Computed values

compound, case, method, remark, surface energy (mean of both faces) [J/m2], energy relative to the bulk monoclinic (P21/c) phase [meV per cation], magnitude of the difference between its faces' vacuum levels [eV]
free-standing (111) slab of monoclinic (P21/c) HfO₂ with 5 cation layers, "in-plane lattice constants optimized, areas taken before relaxation, unpassivated", PBEsol on r2SCAN+rVV10 geometries, not checked against measurements, 1.34, 408.0, 0.00